amorphous InGaZnO₄ generated with a cooling rate of 3 K/ps, Zn atom (bonded to 4 O; 3.60 Å from the defect) at an O vacancy holding one H (charge -1; as H on metal; the missing O was bonded to 2 Ga and 1 Zn; nearest metals Ga at 1.6 Å, Zn at 1.7 Å, Ga at 2.1 Å, Ga at 3.1 Å and Zn at 3.5 Å) by r²SCAN (remark: not checked against measurements; a learned potential made the glass; it may ionize in a larger cell; metals trap two of the electrons, and in HSE06 such forms are almost never as stable as charge +1; without the cell's charged background, about 0.2 eV higher per unit of positive charge; with the core hole its sign may differ) -> initial-state Zn 1s core-level shift (CLS) from the mean Zn binding energy in the defect-free film -0.19 eV, initial-state Zn 1s core-level binding energy shift relative to the same atom in the defect-free structure -0.18 eV